crystal  symmetry  functional  remark  DFT-RPBE energy of side-by-side CO2 dissociation products [eV]
(100)-oriented spinel CdCr2O4 surface  #227  RPBE  on (100), C next to Cd, O to Cr  1.17
(001)-oriented NaNi30Zn20InGe4 surface  #12  RPBE  on the NaNi4Zn2In side of (001), C next to Na and Ni, O to Na, Ni and Zn  -0.06